DFT results

crystal	space group	system	functional	remark	ω_max(Γ) [cm^-1]
TiCr2	Fd-3m	-	HISS	without LO-TO splitting	404
CaZnGa6	P4/mmm	-	HSE06	without LO-TO splitting	206
Rb3BrI2	P-3m1	-	N12	without LO-TO splitting	89
Hf2ZrS3Se3	P3m1	under 0.5 GPa	r2SCAN+D3(BJ)	without LO-TO splitting	332
Pt4AgTiCu4	Pmmm	under 20 GPa	PET-OMat-S (machine-learned potential)	without LO-TO splitting	294
Co4PtAl5	P4/mmm	-	HSE06	without LO-TO splitting	443
InGaAlN3	P3m1	at 10 GPa	PBEsol	without LO-TO splitting	791
SrLaO4	Cm	(100) plane strained biaxially by +2.25%, remaining dimensions unchanged	r2SCAN	without LO-TO splitting	1034
Ba3Ti2O7	Fmm2	-	PBEsol	without LO-TO splitting	610
AgScSnS4	Imma	-	PET-OMAD-S (machine-learned potential)	without LO-TO splitting	356
Mn2N	P63/mmc	under 4 GPa	r2SCAN	without LO-TO splitting	594
IrAl2	Immm	-	MACE-MPA-0 (machine-learned potential)	without LO-TO splitting	430
Sc8In	I4/mmm	-	r2SCAN	without LO-TO splitting	212
BaSnF6	R-3m	ε_[11-20] = +2%, uniaxial	PBEsol	without LO-TO splitting	562
WPt2	Immm	(001) plane strained biaxially by +3%	PET-OMAD-S (machine-learned potential)	without LO-TO splitting	192
MgYAuGa	F-43m	-	r2SCAN	without LO-TO splitting	211
InZrAg	P63/mmc	-	PBEsol	without LO-TO splitting	205
ordered Cd0.2Zn0.8Se	R3m	(0001) plane strained biaxially by -1.5%	r2SCAN	without LO-TO splitting	244
Y2GaAlN4	I-4	-	PBEsol	without LO-TO splitting	659
ordered Ga0.75Al0.25P0.25As0.75	R3m	under 6 GPa	MACE-MPA-0 (machine-learned potential)	without LO-TO splitting	372
ScAuO2	P63/mmc	-	r2SCAN	without LO-TO splitting	695
SnSe	I4/mmm	under 2 GPa	r2SCAN+rVV10	without LO-TO splitting	165
Cs2NaZnF6	Fm-3m	at 16 GPa	HSEsol	without LO-TO splitting	508
KOsF6	R-3	-	vdW-DF-cx	without LO-TO splitting	657